Simulation summary

1. intermetallic La₂Ti₄CoIr₃ (Amm2): DFT (PBEsol) density of states within about 0.4 eV of the Fermi level 0.872 states/eV per atom, shear modulus (Hill average) 32.97 GPa, Young's modulus (Hill average) 91.58 GPa, highest zone-centre vibration of the computed cell 327.0 cm⁻¹, energy of mixing from LaTi2Ir2 and LaTi2Co2 in the I4/mmm structure 0.862 meV/atom, Poisson's ratio (Hill average) 0.389
2. Y4Rh4PbSi3 (I4mm): r2SCAN+SOC density of states within about 0.4 eV of the Fermi level 0.652 states/eV per atom
3. CN₅Ti₆ (P3̄m1): r2SCAN meta-GGA density of states within about 0.4 eV of the Fermi level 0.374 states/eV per atom
4. La6As3P (Cm): r2SCAN+D3(BJ)-ATM density of states within about 0.4 eV of the Fermi level 0.770 states/eV per atom, energy of mixing from La3P2 and La3As2 in the P-3m1 structure 1.635 meV/atom
5. Ge₃SSe₂Y₆ (C2/m), (001) biaxial strain, ε = +0.75%: DFT (PBEsol) density of states within about 0.4 eV of the Fermi level 0.285 states/eV per atom, energy relative to the unstrained cell 0.959 meV/atom, mean in-plane stress, positive in tension 0.895 GPa
6. Bi₂O₂Te (I4/mmm): DFT-LDA density of states within about 0.4 eV of the Fermi level 0.075 states/eV per atom
7. RuNi3Si8 (Pm-3m): WC density of states within about 0.4 eV of the Fermi level 0.242 states/eV per atom
8. Ca₄I₂STe (P2/m): HSE06 hybrid DFT density of states within about 0.4 eV of the Fermi level 0.418 states/eV per atom
9. intermetallic Ta₂V₃Al (R3̄m): r2SCAN meta-GGA density of states within about 0.4 eV of the Fermi level 1.030 states/eV per atom, highest zone-centre vibration of the computed cell 466.6 cm⁻¹
10. GeHfSe₄ (I4₁/a), uniaxially strained by -1.2% along [100]: DFT (PBEsol) density of states within about 0.4 eV of the Fermi level 0.274 states/eV per atom, energy relative to the unstrained cell 0.881 meV/atom, uniaxial stress, positive in tension -1.075 GPa
11. intermetallic Cu₃AuAg (C2/c): r2SCAN meta-GGA density of states within about 0.4 eV of the Fermi level 0.270 states/eV per atom, highest zone-centre vibration of the computed cell 224.9 cm⁻¹
12. intermetallic Mg₂CdSc₆In₃ (C2/m): HISS density of states within about 0.4 eV of the Fermi level 0.480 states/eV per atom
13. intermetallic CaAu₅ (F4̄3m): r2SCAN meta-GGA density of states within about 0.4 eV of the Fermi level 0.331 states/eV per atom
14. intermetallic TaNbPt₄Al₆ (I4/mmm): r2SCAN meta-GGA density of states within about 0.4 eV of the Fermi level 0.319 states/eV per atom
15. As₂B₅N₃ (Amm2): DFT (PBEsol) density of states within about 0.4 eV of the Fermi level 0.128 states/eV per atom, shear modulus (Hill average) 58.74 GPa, Young's modulus (Hill average) 154.4 GPa, highest zone-centre vibration of the computed cell 1407 cm⁻¹, Poisson's ratio (Hill average) 0.315, longitudinal speed of sound in a polycrystal 7.590 km/s
16. ordered SrMg₀.₅Zn₀.₅ (Cmmm): HSE06 hybrid DFT density of states within about 0.4 eV of the Fermi level 0.697 states/eV per atom